monoclinic ZrO2 (P21/c), Cl on O's site next to Nb on Zr's site, charge -1, spin 1/2, on the O site with 3 Zr at a mean 2.09 Å, about C1 symmetry by DD-PBE0 on HSE06 geometries -> net spin on all the Cl atoms 0.03 electrons, net spin on all the Nb atoms 0.83 electrons, net spin on all the O atoms 0.18 electrons, net spin on all the Zr atoms -0.04 electrons